compound  space group  system  theory  remark  result
CH2CH on Ru(0001)  -  -  r2SCAN+rVV10//rev-vdW-DF2  the same calculation in rev-vdW-DF2 missed its lab check  formation energy ΔEf with respect to gaseous CH4 and H2 1.28 eV
low-cristobalite SiO2 (101) facet terminated by single silanols at 4.9/nm²  -  O atom (in ClH2HfO2; bonded to H and Hf; one of 2 alike) of the adsorbed product of the step O-HfCl2(OH)* + H2O → O-HfCl(OH)2* + HCl (earlier: HfCl4 binds at O-H and loses Cl as HCl, then H2O replaces the grafted group's Cl with OH, releasing HCl), coverage 0.61 × 10¹⁴ cm⁻²  PBEsol ΔSCF on r2SCAN+rVV10 geometries  not checked against measurements; the product may have lower forms  O 1s CLS relative to O coordinated to 2 H in an isolated H2O molecule -1.93 eV
substitutional nitrogen impurity (N_O) in an amorphous oxide of Ga and Zn in the atomic ratio 5:1  -  site: O, original coordination: 3 Ga (1.81, 1.87, 1.96 Å), Fermi level: CBM, reference states: ½N2 and ½O2  DD-PBE0  a learned potential made the glass; not checked against measurements, and a related check on crystals missed; one site in one model  defect formation energy E^f[X^q] for q = +1 7.04 eV; defect formation energy E^f[X^q] for q = -1 2.62 eV
amorphous InGaO_x (In/Ga = 1/1)  -  Ga atom (bonded to 4 O at 1.83 to 1.91 Å), pristine, quenched model 1  DFT (r2SCAN)  such values missed their lab check; a learned potential made the glass  C_Q(⁷¹Ga) 35.3 MHz; asymmetry parameter η of the electric field gradient tensor 0.35
amorphous InGaZnO4 of low density (5.53 g/cm³)  -  Ga atom (neighbours O at 1.86, 1.87, 1.90, 1.95 and 2.17 Å; nearest metal In at 3.04 Å; 2.59 Å from the defect) at interstitial H (charge +1; as a hydroxyl; nearest metals Ga at 2.4 Å, Ga at 2.6 Å, Zn at 2.6 Å, Zn at 2.9 Å and Ga at 3.0 Å)  DFT (r2SCAN)  such values missed their lab check; a learned potential made the glass  C_Q(⁷¹Ga) 29.0 MHz; asymmetry parameter η of the electric field gradient tensor 0.07
the gas-phase reaction ScCl3 + H2O → ScCl2(OH) + HCl  -  -  r2SCAN-D4//PBE0-D3(BJ)  not checked against measurements  reaction enthalpy at 298 K 27.6 kJ/mol
fcc Ir Σ5 (210)[001] symmetric tilt grain boundary with Mn segregant  -  on Ir sites, solute coverage 3.03 atoms/nm²  PBEsol + Landauer transport  the same calculation in r2SCAN missed its lab check on pure metals' clean boundaries; what a magnetic solute adds depends strongly on the functional; may not be converged  additional specific resistance due to the solute 0.103 fΩ m²; specific resistance 0.551 fΩ m²; average electron reflection coefficient 53.2 %; area-normalized Landauer conductance 0.9657 ×10¹⁵ S/m²
reaction 3/2 RuSi(s) + Ru(chd)(CO)3(g) → 3/2 SiO2(s) + 5/2 Ru(s) + 7 C(s) + 2 CH4(g)  -  chd: 1,3-cyclohexadiene  optB88-vdW//rev-vdW-DF2  this method missed its lab check, putting depositions too far uphill  ΔE_elec of reaction -9.70 eV; Gibbs free energy change at 200 °C for gaseous reactants and products each at 1 bar -9.60 eV; Gibbs free energy change at 300 °C for gaseous reactants and products each at 1 bar -9.58 eV; Gibbs free energy change at 400 °C for gaseous reactants and products each at 1 bar -9.54 eV
Be-doped rutile TiO2 (1 Be on Ti sites and 1 on interstitial sites per 8 f.u.)  -  most stable configuration found, fully relaxed cell, P1 symmetry  DD-PBE0 on r2SCAN+rVV10 geometries  not checked against measurements; the rutile cell is partly reconstructed  calculated VBM–CBM gap 3.65 eV
amorphous InGaZnO_x (In/Ga/Zn molar ratio 1/2/1)  -  O atom (bonded to 2 Ga and 1 Zn; 3.10 Å from the defect) at an O vacancy holding one H (charge -1; as H on metal; the missing O was bonded to 1 In and 2 Ga; nearest metals Ga at 1.9 Å, In at 2.5 Å, Ga at 2.7 Å, In at 3.0 Å and In at 3.6 Å)  DFT (r2SCAN)  not checked against measurements; a learned potential made the glass; metals trap two of the electrons, and in HSE06 such forms are almost never as stable as charge +1; includes a lasting rearrangement of the glass; without the cell's charged background, about 0.2 eV higher per unit of positive charge; with the core hole its sign may differ  initial-state O 1s binding energy relative to the average for oxygen in the defect-free film 0.03 eV; initial-state O 1s core-level shift (CLS) from the same atom's binding energy in the pristine structure -0.09 eV
NiSi2  Fm-3m  random distribution of interstitial oxygen, 12.1 defects per 100 lattice sites  LDA on PBEsol geometries  many defects may have changed form on relaxing; not fully relaxed  Fermi-level DOS per atom 0.26 states/(eV atom)
a free-standing (001) film of 6 cation layers cut from polar orthorhombic (Pca21) HfO2  -  polar axis c, at +3% biaxial strain, with 1 × (OH⁻ added on the positive face and H⁺ added on the negative face) per 28 Å² cell  HSE06 on r2SCAN+rVV10 geometries  not checked against measurements; rough, as the bare film leaves this phase  reaction energy ΔE per +/− charge pair deposited on the surfaces of the adsorbate-free slab, with H2O as reactant (negative if downhill) -0.229 eV
an α-In2Se3-type monolayer of In2Se3  -  in a form with sixfold metals and the middle anion moved along a lattice vector, on the polar form's lattice  DFT (LDA)  not checked against measurements  ΔE_tot w.r.t. the polar polymorph -17.99 meV per 5-atom cell
diamond cubic Si  Fd-3m  Al on Si's site next to Au on Si's site, net spin 1 μB at charge -1 and 0 μB at charge -2  DD-r2SCAN  such values missed their lab check  vertical photoionisation energy for electron release from charge state -2 0.27 eV; vertical luminescence energy for valence-band hole capture, initial defect charge -2 0.88 eV; vertical photoionization energy for hole emission from charge state -1 1.13 eV
*CHCHCHCCH → *CHCHCH + *CHC on the Al-terminated (100) facet of RuAl  -  -  rev-vdW-DF2  this method missed its lab check  transition-state energy relative to the adsorbed reactant 1.45 eV
reaction Ti(N(CH3)2)2(NH2)* → Ti(N(CH3)2)(NH2)* + N(CH3)2* on N/Ti-terminated TiN(100)  -  -  RPBE//rev-vdW-DF2  this method puts whole depositions too far uphill  reaction energy E_rxn, non-interacting separate adsorbates 0.58 eV